Task: estimate the harmonic transition-state theory on rev-vdW-DF2 result for the elementary step SiH* → H* + Si* on the Si-terminated NiSi2(111) slab (remark: this method missed its lab check on barriers; no saddle, and the path may rise further).
Answer: log10 of the forward rate coefficient in s⁻¹ at 200 °C 11.8, log10 of the forward rate coefficient in s⁻¹ at 300 °C 12.0, log10 of the forward rate coefficient in s⁻¹ at 400 °C 12.2 and log10 of the site-normalized backward rate constant in s⁻¹ at unit coverages, 300 °C 9.8

Task: estimate the DFT-LDA result for Nd-doped monoclinic Hf0.5Zr0.5O2 (P21/c) with Nd on 18.8% of cation sites and charge-compensating vacancies on 4.69% of O sites (stress-free, one quasi-random Hf13Zr13Nd6O61 cell) (remark: not checked against measurements; a more distorted form of the stress-free monoclinic phase is lower; 4f levels left out).
Answer: calculated bandgap (counting any defect levels) 3.7 eV

Q: What does r2SCAN meta-GGA give for an O atom (bonded to 2 In and 2 Zn; 2.75 Å from the defect) at an O vacancy (charge +2; the missing O was bonded to 2 In and 1 Zn; nearest metals Zn at 2.1 Å, In at 2.2 Å, In at 2.3 Å, In at 3.3 Å and Zn at 3.5 Å) in a-InGaZnO (In:Ga:Zn = 2:1:3) (remark: not checked against measurements; a learned potential made the glass; without the cell's charged background, about 0.2 eV higher per unit of positive charge; with the core hole its sign may differ)?
A: The initial-state O 1s core-level shift (CLS) from the mean O binding energy in the defect-free film is 0.18 eV and the initial-state chemical shift of the O 1s XPS binding energy from the same atom's defect-free value is 0.34 eV.

Task: estimate the r2SCAN meta-GGA result for the C54 TiSi2(001) / about 10 Å of melt-quenched TiN / C54 TiSi2(001) junction (mean of 3 small samples, listed from the bottom up, close-packed rows parallel, with a the shortest axis and c the longest) (remark: this method missed its lab check; a learned potential made the glass).
Answer: rigid W_sep at the weakest rigid cut 3.41 J/m^2

Q: What does r2SCAN on r2SCAN+rVV10 geometries give for a C atom (bonded to 2 H, O and C) of gaseous 2-dimethylaminoethanol (Hdmae) (isolated molecule)?
A: The Bader charge on C in the ground state is 0.59 e and the Bader charge on core-ionised C, counting the hole's positive charge is -0.54 e.

Task: estimate the r2SCAN+rVV10 result for the band of the bend of OH bonded to two Hf (mixed with the Hf-O stretch of OH bonded to two Hf; the 4th highest in wavenumber of 5 such; one mode per cell) at the reacting site after the step O-H* + HfBr4 → O-HfBr3* + HBr on hydroxylated (-111) surface of monoclinic HfO2 with 2.3 terminal OH/nm² and 2.3 bridging OH/nm² (1.3 nm² cell) (remark: such values missed their lab check in r2SCAN+rVV10; the product may have lower forms; less sure, as it couples to atoms that were held).
Answer: vibrational frequency in the harmonic approximation 607 1/cm

Q: What does TASK give for hydrogen interstitial close to the amorphous Al2O3/amorphous InGaZn4O7 interface (4.5 Å into the amorphous Al2O3 from interface 1, bonded to 1 O at charge +1, bonded to 2 Al at charge -1) (remark: one site in one model; shallow levels aren't counted)?
A: The Fermi-level-independent charge state in the band gap of amorphous InGaZn4O7 is 1 e.

Q: What does RPBE ΔSCF on r2SCAN+rVV10 geometries give for a C atom (bonded to H and 2 C; one of 3 alike) of gaseous tris(acetylacetonato)iridium (Ir(acac)3) (isolated molecule) (remark: its lab check passed, but lacked some of these elements)?
A: The C 1s core ionization energy (vacuum-level reference, calibrated using one measured peak) is 289.10 eV and the C 1s CLS relative to C coordinated to 4 H in an isolated CH4 molecule is -1.74 eV.

Task: estimate the harmonic transition-state theory on optB88-vdW//rev-vdW-DF2 result for the surface step RhCl* + H* → Rh* + HCl* on a Rh(111) surface (remark: the same calculation in rev-vdW-DF2 missed its lab check on barriers; only an estimate, as no saddle converged).
Answer: lg(kf/s⁻¹) at 200 °C, site-normalised, unit coverages -2.1, lg(kf/s⁻¹) at 300 °C, site-normalised, unit coverages 0.7, lg(kf/s⁻¹) at 400 °C, site-normalised, unit coverages 2.6 and log10 of the site-normalized backward rate constant in s⁻¹ at unit coverages, 300 °C 11.9

Q: What does rev-vdW-DF2 give for CH3CCH2 adsorbed on Mo(110) (remark: some starts fell apart, so it may be short-lived)?
A: The q_ads (Bader) is -0.98 e, the change in work function due to adsorption of one adsorbate per 1.12 nm² is -0.48 eV and the largest harmonic frequency of the adsorbed species is 2976 1/cm.

Task: estimate the ωB97M-V//r2SCAN+rVV10 result for the reaction O-H* + Hf(NMe2)4 → O-Hf(NMe2)3* + HNMe2 (first ligand exchange) on 4H-SiC(0001), with one OH on each top Si atom (0.98 nm² cell) (remark: r2SCAN+rVV10 missed its lab check on barriers; a barrierless path may exist; a lower path may exist; includes a rearrangement after desorption; on the hexagonally stacked one of this polytype's two terraces).
Answer: maximum uphill energy along the full pathway through desorption, from any state to any later one 0.21 eV

Task: estimate the transition-state theory on r2SCAN+rVV10 result for the reaction SiH2Cl* → SiH2* + Cl* (further dissociation; following SiH2Cl2 → SiH2Cl* + Cl*; the grafted Si is bonded to three Cu of the surface) on bare Cu(111) (0.88 nm² cell) (remark: not checked against measurements).
Answer: common logarithm of the reaction rate constant over the barrier (s⁻¹) at T = 100 °C 8.7, common logarithm of the reaction rate constant over the barrier (s⁻¹) at T = 200 °C 9.5, common logarithm of the reaction rate constant over the barrier (s⁻¹) at T = 300 °C 10.0 and common logarithm of the reaction rate constant over the barrier (s⁻¹) at T = 400 °C 10.4

Q: What does B2GP-PLYP-D3(BJ)//ωB97X-D3(BJ) give for dissociative electron ionisation of an isolated POI molecule giving neutral PI, O⁺ and 2 outgoing electrons (remark: not checked against measurements)?
A: The Eth (thermochemical, 0 K) is 19.85 eV.

Task: estimate the unimolecular rate theory on ωB97M(2)//PBE0-D3(BJ) result for gaseous Pt(CH3)2(cod) (10 Pa in 100 Pa of N2, cod: 1,5-cyclooctadiene) (remark: the same calculation in ωB97M-V missed its lab check on main-group rates; faster routes may be missing).
Answer: log10 of the upper-bound overall first-order rate of one-step unimolecular decomposition in s⁻¹ at 100 °C -15.8, log10 of the upper-bound overall first-order rate of one-step unimolecular decomposition in s⁻¹ at 200 °C -8.2, log10 of the upper-bound overall first-order rate of one-step unimolecular decomposition in s⁻¹ at 300 °C -3.2, log10 of the upper-bound overall first-order rate of one-step unimolecular decomposition in s⁻¹ at 400 °C 0.2 and minimum possible temperature for the overall single-step unimolecular decomposition rate to reach 0.01 s⁻¹ 335 °C

Q: What does rev-vdW-DF2 give for HCO* → CH* + O* on Ru(10-11) (remark: this method missed its lab check)?
A: The ETS − EIS, with the adsorbed reactant as initial state is 0.57 eV.

Task: estimate the scalar-relativistic r2SCAN result for an isolated pair of neutral Rh and Os atoms (lowest electronic state found, positive if the Os end is positive).
Answer: permanent dipole moment (PDM) at R = 1.5 Å -0.15 D, permanent dipole moment (PDM) at R = 1.6 Å 0.01 D, permanent dipole moment (PDM) at R = 1.8 Å 0.34 D, permanent dipole moment (PDM) at R = 2 Å -0.24 D and permanent dipole moment (PDM) at R = 2.2 Å -0.76 D